Calculated properties

When MnFeGe<sub>2</sub> in P4/mmm, no. 123 (constrained to the MnFeSi<sub>2</sub> lattice) is calculated with DFT-LDA, the calculated E<sub>g</sub> is 0.0 eV.

When La<sub>2</sub>SnBr<sub>2</sub> in R-3m, no. 166 (+1% biaxial strain parallel to (0001)) is calculated with HSE06+D3, the calculated E<sub>g</sub> is 0.6 eV.

When CO<sub>2</sub> phase III (+2.4% strain applied along the [100] axis) is calculated with HSE06+D3, the calculated E<sub>g</sub> is 8.3 eV.

We ran DFT-LDA on KVSe<sub>2</sub> in P6<sub>3</sub>/mmc, no. 194 and found that its calculated E<sub>g</sub> is 0.5 eV.

When V<sub>3</sub>Ru<sub>3</sub>Ga<sub>2</sub> in R3m, no. 160 is calculated with HSEsol, the calculated E<sub>g</sub> is 0.0 eV.

We ran evGW0@r2SCAN on dolomite CaMgC2O6 in R-3 and found that its calculated E<sub>g</sub> is 9.2 eV.

When SrHOF in P6<sub>3</sub>mc, no. 186 (+1.5% shear deformation between [1-100] and [11-20]) is calculated with WC, the calculated E<sub>g</sub> is 4.6 eV.

When La4PSbAs2 in Cmmm (-0.75% biaxial strain in the (001) plane) is calculated with hybrid DFT (HSE06), the calculated E<sub>g</sub> is 0.0 eV.

When GeAsSe in Pnna, no. 52 (+3% strain applied along the [100] axis) is calculated with rev-vdW-DF2, the calculated E<sub>g</sub> is 1.1 eV.

When K<sub>3</sub>TeO<sub>3</sub>F<sub>3</sub> in R3, no. 146 is calculated with hybrid DFT (HSE06), the calculated E<sub>g</sub> is 4.7 eV.

We ran hybrid DFT (HSE06) on RbK2Cu3P2 in R-3m (+0.75% uniaxial strain along [11-20]) and found that its calculated E<sub>g</sub> is 2.1 eV.

When SrB<sub>2</sub>S<sub>4</sub> in R-3, no. 148 (+3% biaxial strain parallel to (0001)) is calculated with WC, the calculated E<sub>g</sub> is 3.0 eV.